Q: What does PW91 give for Cs₂PdHgI₅Cl (space group Fmm2, No. 42)?
A: The V/N is 42 Å³ per atom.